First-principles data

At the DFT (PBEsol) level, Ta₄Co₃Ir₃Al₆ [Fmm2] shows an average distance from Ir to its 12 nearest neighbors of 2.729 Å.
At the r2SCAN meta-GGA level, Ti2MoCoIr2Si3 [Amm2] shows an average distance from Ir to its 12 nearest neighbors of 2.700 Å.
At the r2SCAN meta-GGA level, IrRh₂Co₅ [C222₁] shows an average distance from Ir to its 12 nearest neighbors of 2.600 Å.
According to DFT (PBEsol), Ir5Pt3Ni2 [Cm] has an average distance from Ir to its 12 nearest neighbors of 2.700 Å and an average distance from Pt to its 12 nearest neighbors of 2.699 Å.
According to r2SCAN meta-GGA, Ir₄RhCu₂ [Immm] has an average distance from Ir to its 12 nearest neighbors of 2.671 Å.
At the DFT (PBEsol) level, Ti₈CoIr₇Rh₈ [P2] shows an average distance from Ir to its 12 nearest neighbors of 2.705 Å and an average distance from Co to its 12 nearest neighbors of 2.698 Å.
At the r2SCAN meta-GGA level, Mo2Ir3Pt3 [Pm] shows an average distance from Ir to its 12 nearest neighbors of 2.760 Å and an average distance from Pt to its 12 nearest neighbors of 2.764 Å.
At the r2SCAN meta-GGA level, Ir₂Cu₃Al₅ [C2/m] shows an average distance from Ir to its 12 nearest neighbors of 2.647 Å.